DFT results

compound	symmetry	case	method	remark	result
orthorhombic Ru$_3$Ga$_2$B$_2$ (ruthenium gallium boride)	No. 65	-	optPBE-vdW	-	electronic DOS in a window of about ±0.2 eV centered on the Fermi energy 0.457 states/eV per atom
orthorhombic lead metagermanate (PbGeO$_3$)	No. 59	-	r²SCANh	-	calculated minimum direct band gap 3.860 eV; median photon energy hν for optical transitions 8.080 eV
trigonal calcium astatide (CaAt$_2$)	No. 164	under biaxial strain of +3% in the (0001) plane	HSE06+D3	-	calculated minimum direct band gap 3.665 eV; harmonic average of the effective mass of holes over crystal directions 0.597 m_0; energy relative to the unstrained structure 6.960 meV atom⁻¹; mean in-plane stress σ$_∥$ (positive = tensile) 0.816 GPa
orthorhombic TiNiGe$_4$ (titanium nickel germanide)	No. 22	-	vdW-DF	-	electronic DOS in a window of about ±0.2 eV centered on the Fermi energy 0.548 states/eV per atom
monoclinic ZnN$_6$ (zinc nitride)	No. 5	under biaxial strain of -2% in the (001) plane	HSE06	-	maximum distance from N to its first-shell neighbors 1.219 Å; strain perpendicular to the (001) plane 1.462 %
rhombohedral FeBi$_2$PbO$_6$ (iron bismuth lead oxide)	No. 146	R3 ordering, 100% unlike pairs	optPBE-vdW	-	net spin moment 0.40 μB per atom
orthorhombic Zr-Cr-Mn-Fe compound Zr$_2$CrMnFe$_2$	No. 63	-	PBEsol	-	compression modulus 178 GPa
trigonal Os$_2$Co$_3$Ge (osmium cobalt germanide)	No. 164	lattice parameters set to Fe$_2$Co$_3$Ge values	WC	-	net spin moment 0.05 μB per atom
tetragonal Zn$_2$HgS$_2$Te	No. 119	-	HSE06	-	calculated minimum direct band gap 1.339 eV; harmonic average of the effective mass of holes over crystal directions 0.258 m_0
K5CuSb2	R-3m	-	r2SCAN	-	volume 35.8 Å3/atom
cubic Mg$_6$SnO$_8$ (magnesium tin oxide)	No. 225	under biaxial strain of -1.5% in the (001) plane	MS0	doubtful	harmonic average of the effective mass of holes over crystal directions 1.498 m_0
Cu2CdSiSe2Te2	C2	-1% uniaxial strain along [001]	HSE06	-	maximum distance from Te to its first-shell neighbors 2.825 Å; avg. transverse strain ε$_T$ 0.378 %